Computed values

Within RPBE//rev-vdW-DF2, the reaction cyclo[C(CH2CH3)CH(O)CHCHCHCH]* → PhEt* + O* on Ru(10-11) (PhEt: ethylbenzene) (remark: not checked against measurements) is found to have a reaction energy (each species adsorbed separately) of -1.23 eV.
the isolated neutral Ga–Xe diatomic system (lowest-lying state found, central collision (b = 0), energy in the centre-of-mass frame) was studied in scalar-relativistic Hartree-Fock (remark: not checked against measurements), where its distance of closest approach (at 1000 eV) equals 0.658 Å and its distance of closest approach (at 3000 eV) equals 0.4659 Å.
W-site Ga (GaW) in WO3 (tungsten(VI) oxide) in P21/c, no. 14 was studied in DD-RSH-CAM (remark: this charge state isn't settled), where its distance from the Ga atom to its nearest neighbour, O (charge +2) equals 1.77 Å, its displacement of the Ga atom from the lattice site (charge +2) equals 0.79 Å, its distance from the Ga atom to its nearest neighbour, O (charge +1) equals 1.80 Å, its displacement of the Ga atom from the lattice site (charge +1) equals 0.65 Å, its distance from the Ga atom to its nearest neighbour, O (charge 0) equals 1.80 Å and its displacement of the Ga atom from the lattice site (charge 0) equals 0.56 Å.
Within r2SCAN ΔSCF on r2SCAN+rVV10 geometries, a surface Cu atom (bonded to 9 Cu, and to Hf of the adsorbate; 0.3 Å below the adsorbate-free surface's top heavy atom) beside intact adsorbed HfI4 on bare Cu(111) (coverage 1.14 per nm²) (remark: its lab check passed, but had no case like this) is found to have a core-level Cu 2p3/2 binding energy (from the Fermi level, calibrated to one measured line) of 933.38 eV, a core-level Cu 2p3/2 binding-energy shift (relative to the substrate's own line) of 0.58 eV, an initial-state part of the Cu 2p3/2 shift (relative to the substrate's own line) of 0.96 eV and a final-state (screening) part of the Cu 2p3/2 shift (relative to the substrate's own line) of -0.38 eV.
Within HSE06 (relaxed in HSE06), H_i in a-In-Ga-Zn-O (In:Ga:Zn = 3:1:1) (sample #5, 168 atoms) (remark: a learned potential made the glass; not checked against measurements; the RPA puts such levels lower in energy) is found to have a transition level below conduction band (+1/-1, between each charge's most stable site, counting only the hydride at -1) of -0.96 eV and a transition level below conduction band (+1/-1, between each charge's most stable site) of -0.52 eV.
the reaction CH3NC* + O* → CH2NC* + OH* on the Mo(110) surface was studied in optB88-vdW//rev-vdW-DF2 (remark: not checked against measurements), where its reaction energy (each species adsorbed separately) equals 1.19 eV.
Lu-doped wurtzite GaN with Lu on 16.7% of cation sites (σ = 0, Ga40Lu8N48 SQS (one configuration), homogeneous P reversal, wurtzite → h-BN-like → inverted wurtzite) was studied in HSE06 on r2SCAN+rVV10 geometries, where its computed band gap (at the transition state) equals 2.41 eV.
the isolated neutral S–Nb diatomic system (lowest-lying state found, central collision (b = 0), energy in the centre-of-mass frame) was studied in scalar-relativistic ωB97M-V (remark: not checked against measurements), where its distance of closest approach (at 1 eV) equals 1.643 Å, its distance of closest approach (at 3 eV) equals 1.593 Å, its distance of closest approach (at 10 eV) equals 1.471 Å, its distance of closest approach (at 30 eV) equals 1.284 Å, its distance of closest approach (at 100 eV) equals 1.027 Å and its distance of closest approach (at 300 eV) equals 0.783 Å.
Hf-site Sc (ScHf) in monoclinic hafnia (q = 0, S = 1/2, approximately C1 symmetry) was studied in r2SCAN on HSE06 geometries (remark: a lower, rearranged state exists), where its net spin on all the Hf atoms equals -0.04 electrons, its net spin on all the O atoms equals 1.05 electrons and its net spin on all the Sc atoms equals -0.01 electrons.
The reaction GeH3C4H9(g) → GeH2C4H9* + H* (dissociative adsorption) at two bonded surface atoms (bare Ge and bare Ge) on otherwise H-covered Ge(110) (1.36 nm² cell) was studied in transition-state theory on r2SCAN+rVV10 (remark: this method missed its lab check on barriers), where its log10 of the rate constant of crossing the barrier in s⁻¹ (from the adsorbed state, 300 °C) equals 6.8, its log10 of the rate constant of crossing the barrier in s⁻¹ (from the adsorbed state, 400 °C) equals 7.7 and its log10 of the rate constant of crossing the barrier in s⁻¹ (from the adsorbed state, 500 °C) equals 8.3.
polar orthorhombic Hf0.5Zr0.5O2 (space group 29) with a cation-site C fraction of 6.25% (stress-free, one Hf15Zr15C2O64 SQS, monodomain, 1 = long axis, 3 = polarization direction with fluorite as the nonpolar reference) was studied in HSE06 hybrid DFT (remark: not checked against measurements), where its piezoelectric constant e33 equals -0.67 C/m², its piezoelectric constant e31 equals -1.61 C/m², its piezoelectric constant e32 equals -1.21 C/m², its piezoelectric constant e15 equals -0.29 C/m² and its piezoelectric constant e24 equals 0.41 C/m².
The initial uptake of tricarbonyl(trimethylenemethane)ruthenium after the inhibitor acetylacetone (enol) (100 Pa; a layer with a one-molecule gap in each cell wherever it stays) on bare Ru(0001) versus methylated amorphous SiO2 (a model of SiOCH), with 2.8 Si-CH3 and 1.4 OH per nm² (P_prec = 10 Pa) was studied in transition-state theory on r2SCAN+rVV10 (no better than guessing on published processes) (remark: this method missed its lab check on sticking probabilities; first steps on ideal surfaces, not a film's selectivity; one patch of a glass that a learned potential made; the limits are for a further step that takes 1 s or no time; the slab may have a lower form; this approach missed its lab check on selectivity; uptake on Ru(0001) is rough; uptake on SiOCH may be too low), where its lower limit of log10 of the uptake rate on Ru(0001) over that on SiOCH (250 °C) equals 9.7, its lower limit of log10 of the uptake rate on Ru(0001) over that on SiOCH (350 °C) equals 8.8, its upper limit of log10 of the uptake rate on Ru(0001) over that on SiOCH (250 °C) equals 11.1 and its upper limit of log10 of the uptake rate on Ru(0001) over that on SiOCH (350 °C) equals 12.1.
Within rev-vdW-DF2, W_3 on clean Si(100)-p(2×2) with buckled dimers (best structure from the search, no reaction with the substrate) (remark: the same calculation in r2SCAN+rVV10 missed its lab check; an atom lies within the surface; may include a change of the surface itself; a cluster reacted with the surface in this method; the flat form isn't level) is found to have an energy per atom relative to the bulk metal of 2.08 eV and a binding energy per atom against free atoms (positive if bound) of 6.65 eV.
The reaction Hhfac → hfac* + H* (by O-H scission, opening one of the surface's Si-O bonds; Hhfac = hexafluoroacetylacetone (enol)) on amorphous SiO2 with 4.1×10¹⁴ OH/cm² (1.45 nm² supercell, gas pressure 10 Pa) was studied in transition-state theory on optB88-vdW//r2SCAN+rVV10 (remark: r2SCAN+rVV10 missed its lab check on sticking probabilities; one patch of a glass that a learned potential made; the product can fall back, so it assumes a further step that takes 1 s; the slab has a lower form; with estimated vibrations), where its log10 of the net rate per site in s⁻¹, ignoring competing reactions (150 °C) equals -11.9, its log10 of the net rate per site in s⁻¹, ignoring competing reactions (250 °C) equals -12.8, its log10 of the net rate per site in s⁻¹, ignoring competing reactions (350 °C) equals -13.4 and its log10 of the net rate per site in s⁻¹, ignoring competing reactions (450 °C) equals -13.8.
Within PBE0-D3(BJ)//ωB97X-D3(BJ), the gas-phase insertion GeH4 + SiCl2 → GeH3SiHCl2 is found to have a reaction enthalpy at 298 K of -162.7 kJ/mol.
A Zn atom (bonded to 4 O; 3.74 Å from the defect) at an O vacancy holding one H (charge -1; as H on metal; the missing O was bonded to 1 Ga and 2 Zn; nearest metals Zn at 1.6 Å, Ga at 1.6 Å, Zn at 2.2 Å, Zn at 2.6 Å and In at 3.3 Å) in a-InGaZnO (In:Ga:Zn = 2:1:1) was studied in r2SCAN meta-GGA (remark: such values missed their lab check; a learned potential made the glass; the structure isn't a minimum in HSE06; it may ionize in a larger cell; metals trap two of the electrons, and in HSE06 such forms are almost never as stable as charge +1), where its quadrupole coupling C_Q of ⁶⁷Zn equals 21.1 MHz and its field-gradient asymmetry η equals 0.89.
An O atom (bonded to 2 In and 2 Zn; to 1 In and 3 Zn without the defect; 3.42 Å from the defect) at interstitial H (charge +1; as a hydroxyl; nearest metals Zn at 2.5 Å, Ga at 2.5 Å, In at 2.6 Å, In at 2.8 Å and In at 2.9 Å) in a-InGaZnO (In:Ga:Zn = 3:1:2) was studied in r2SCAN meta-GGA (remark: such values missed their lab check; a learned potential made the glass; the sign means little, as η is near 1), where its quadrupole coupling C_Q of ¹⁷O equals 1.74 MHz and its field-gradient asymmetry η equals 0.97.
Within r2SCAN+rVV10, the reaction Ni(PEt3)2* + 2 Cl* → Ni vacancy + NiCl2(PEt3)2(g) at a top Ni atom (originally bonded to 5 Cl) on NiCl2 surface with (10-14) orientation (lateral cell area of 1.44 nm²) (remark: not checked against measurements; another spin state is close in energy) is found to have a desorption energy of the etch product of 1.95 eV.
An In atom (neighbours O at 2.03, 2.18, 2.18, 2.22 and 2.38 Å; nearest metal Zn at 2.97 Å; 2.14 Å from the defect) at an O vacancy (charge +1; the missing O was bonded to 1 In, 1 Ga and 1 Zn; nearest metals Ga at 2.1 Å, In at 2.1 Å, Zn at 2.5 Å, Zn at 3.2 Å and Ga at 3.4 Å) in a-InGaZnO (In:Ga:Zn = 1:3:6) was studied in r2SCAN meta-GGA (remark: not checked against measurements; a learned potential made the glass; this method's Ga and In couplings were 30 to 70% too small in two measured radicals; the isotropic part lacks core polarization; this form is never the stable one in HSE06), where its isotropic ¹¹⁵In hyperfine coupling equals 542 MHz, its principal ¹¹⁵In hyperfine value (smallest in size) equals 528 MHz, its principal ¹¹⁵In hyperfine value (middle in size) equals 528 MHz and its principal ¹¹⁵In hyperfine value (largest in size) equals 570 MHz.
a single Mo adatom on Ta(110) with Ag in a quarter of its top layer was studied in DFT (PBEsol) (remark: not checked against measurements; the added element's arrangement is assumed), where its hopping diffusion barrier in the easiest direction equals 1.178 eV and its barrier for exchange with a surface atom equals 0.717 eV.
Within r2SCAN meta-GGA, an O atom (bonded to 3 In; to 4 In without the defect; 2.33 Å from the defect) at an O vacancy (charge 0; the missing O was bonded to 2 In and 1 Zn; nearest metals In at 1.8 Å, Zn at 2.1 Å, In at 2.5 Å, Ga at 3.1 Å and Ga at 3.6 Å) in a-InGaZnO4 at a low density of 5.24 g/cm³ (remark: not checked against measurements; a learned potential made the glass; with the core hole its sign may differ) is found to have an initial-state O 1s binding-energy shift (relative to its element's mean in the defect-free film) of 0.21 eV and an initial-state O 1s binding-energy shift (relative to the same atom without the defect) of 0.14 eV.
the aqueous-phase reaction of HO2⁻ with the silicon cluster model SiH2(SiH3)-SiH3 that breaks the Si–Si bond but not the O–O bond (extra explicit waters: 3, etchant: 1 M, mechanism: associative) was studied in LC-ωPBE-D3(BJ)/SMD//B3LYP-D4 (remark: this method missed its lab check; no saddle was found, so a constrained structure stands in for it), where its Gibbs energy of the second transition state relative to the separated reactants (Si-Si breaks, 25 °C) equals 84.2 kJ/mol.
Within PBEsol on r2SCAN geometries, shear displacement of 1/3[-1-123] across the (11-22) slip plane in Os (osmium) in P63/mmc, no. 194 (remark: not checked against measurements) is found to have a unstable stacking fault energy (relaxed only along the normal) of 3365 mJ/m².
Hf-site Pt (PtHf) in ordered Hf0.5Zr0.5O2 in Pc, no. 7 (total magnetic moment 0 μB for q = -2 and 1 μB for q = -3, metastable configuration at q = -2) was studied in HISS + one-dimensional multiphonon theory with HSE06 coupling (remark: it has rearranged away from the named sites; one charge is never the lowest (negative U); other routes probably dominate; such values missed their lab check badly, and real capture can be far faster), where its direct multiphonon capture cross-section at 300 K (electron capture at charge -2) equals 1.3e-19 cm².